DFT results

When Ir deposition on an Ir(211) substrate by thermal ALD with sequential exposures to Ir(CH2CHCH2)(CO)3 and then N2H4 (doses: 10 Pa for 2 s then 100 Pa for 10 s, with 5 s purges) is calculated with a mean-field microkinetic model on rev-vdW-DF2 (worse than guessing on published processes) (remark: this model missed its lab check; every site acts as a step edge in the model; the precursor already loosens a ligand as it lands; the model has no sink for the precursor's carbon, so any that stays limits growth; by-products leave only because the model's crowding weakens their binding; unlimited, CVD-like growth from an endless supply of gas, with solid C favoured), the net Ir GPC at 300 °C is 27 atoms/nm² and the net Ir GPC at 400 °C is 190 atoms/nm².